First-principles data

CaLaFeMoO6 (space group P2_1); r2SCAN+U; magnetic moment: 0.30 μB per atom
Ho2Zn (space group I4/mmm); r2SCAN with the coupling to phonons; Sommerfeld coefficient γ in r2SCAN, with any correction for spin-orbit coupling: 16.77 mJ/(mol K²)
ordered Ga0.5Al0.5Sb (space group R3m); DFT-HSE06; lattice thermal conductivity along a at 300 K by the Boltzmann equation in HSE06: 44.15 W/(m K); lattice thermal conductivity along b at 300 K by the Boltzmann equation in HSE06: 44.15 W/(m K); lattice thermal conductivity along c at 300 K by the Boltzmann equation in HSE06: 41.85 W/(m K); free path beyond which half of the heat is carried at 300 K by the Boltzmann equation in HSE06: 992.3 nm; mean lattice thermal conductivity with one isotope of each element at 300 K by the Boltzmann equation in HSE06: 44.37 W/(m K); share of the heat-carrying phonons' scattering that is by four-phonon collisions at 300 K by the Boltzmann equation in HSE06: 16.8 %
ZrNi3Ga2(10-13) (space group P6_3/mmc); DFT-r2SCAN; work function: 4.12 eV
CdSnSe (space group Cmme); r2SCAN+rVV10; ratio of the second-greatest to the greatest of the three principal plasma energies: 0.99; share of sunlight that a flat surface absorbs: 40 %; transmittance of daylight through a film 10 nm thick: 12 %; plasmonic quality −ε1/ε2 at 633 nm: 0.00; reflectance at 633 nm: 60 %; contrast of the reflectance between polarisations at 633 nm: 8 points
Cr3GaN (space group P-4m2), compare: elements; RPBE; band gap in RPBE: 0.00 eV
HgZnTeS (space group R3m), (11-20) surface; DFT-r2SCAN; ionization energy: 5.56 eV
Y8C3OS4 (space group R-3m); DFT-r2SCAN; shear modulus: 80 GPa; Young's modulus: 194 GPa